Calculated properties

Q: What does r²SCAN on r²SCAN+rVV10 geometries give for a free-standing (1̄11) slab of monoclinic (P21/c) HfO₂ with 5 cation layers (-1.5% in-plane biaxial strain, unpassivated) (remark: not checked against measurements)?
A: The specific surface energy (mean of both faces, relative to the equally strained crystal) is 1.20 J/m², the formation energy from unstrained monoclinic (P21/c) bulk is 348.0 meV per cation, the ΔE_bulk of the parent crystal at the same strain vs. the strain-free m-phase (P21/c) is 30.8 meV per cation and the absolute value of the vacuum-level discontinuity across the film is 0.00 eV.

Q: What does HSE06 on r²SCAN+rVV10 geometries give for a free-standing (112) film of 8 cation layers cut from tetragonal (P42/nmc) ZrO2 (indexed on a 3.6 × 3.6 × 5.2 Å cell, with 1 × (O replaced by NH) on each face per 37 Å² cell) (remark: not checked against measurements; it may have no barrier to the lower form; only metastable)?
A: The specific surface energy (mean of both faces, relative to the crystal and free NH3 and H2O at 0 K) is 1.99 J/m², the energy measured from bulk monoclinic (P21/c) and reservoirs of free NH₃ and H₂O at 0 K is 669.8 meV per cation and the E(products) − E(reactants) per O replaced by NH when the bare slab reacts with NH₃ and liberates H₂O is 0.897 eV.

Task: estimate the PBEsol on r²SCAN+rVV10 geometries result for a polar o-phase (Pca21) Hf₀.₅Zr₀.₅O₂ (100) film with 6 layers of metal ions and vacuum on both sides (polarization along the c axis, alternating Hf/Zr layers, coverage of 1 NH₃ per 26 Å² on each surface) (remark: not checked against measurements).
Answer: specific surface energy (mean of both faces, relative to the crystal and free NH3 at 0 K) 0.76 J/m², formation energy relative to monoclinic P21/c bulk and gas-phase NH₃ at 0 K 256.4 meV per cation, E(parent bulk) − E(monoclinic P21/c bulk) 55.2 meV per cation and integral adsorption energy per NH₃, starting from the uncovered film (negative for exothermic uptake) -1.250 eV